DFT results

Ta₃GaC₂ (10-10) (P6₃/mmc), outermost layer 0.5 Ga (out of TaGa), subsurface Ta (out of TaC), C (out of TaC), TaGa₀.₅ (out of TaGa) and TaC | r²SCAN | surface formation energy: 2.13 J/m2
Sr₂YGaTe₅ (010) (Cmc2₁), outermost layer half a layer of Te, subsurface Te | r2SCAN+rVV10 | surface formation energy: 0.46 J/m2
CdZn₄O₅ (100) (I-4m2), outermost layer CdZn₄O₅, subsurface CdZn₄O₅ | r²SCAN | surface formation energy: 1.07 J/m2
ZnMnSi₂O₆ (010) (C2/c), outermost layer Zn (out of ZnO₂), subsurface 2 O (out of ZnO₂) and Mn | r2SCAN+U | surface formation energy: 0.87 J/m2
SrZnNiF6 (P-31c), (10-12) surface, ending in 2 F over 2 F and ZnNi | r2SCAN+U | surface formation energy: 0.56 J/m2
CaGa (110) (Cmcm), outermost layer Ca, subsurface Ga | r²SCAN | surface formation energy: 0.80 J/m2
Ba2CaMoO6 (Fm-3m), (110) surface, ending in 2 O over Ba2CaMoO2 | r²SCAN | surface formation energy: 1.04 J/m2
Y₃Au₂ (110) (P4/mbm), outermost layer half a layer of Y, subsurface Y | r²SCAN | surface formation energy: 1.19 J/m2
Ga₂GeSe (001) (I-42d), outermost layer half a layer of Ga, subsurface GeSe | r²SCAN | surface formation energy: 0.84 J/m2
CaSn₄Te₅ (110) (I4/mmm), outermost layer CaSn₄Te₅, subsurface CaSn₄Te₅ | r2SCAN+rVV10 | surface formation energy: 0.36 J/m2
Sc₅TaC₄ (100) (C2/m), outermost layer Sc₂C, subsurface ScTaC₂ | r²SCAN | surface formation energy: 1.08 J/m2
MgCu2-type YFe₂ (100), outermost layer half a layer of Fe, subsurface Y | r²SCAN | surface formation energy: 1.48 J/m2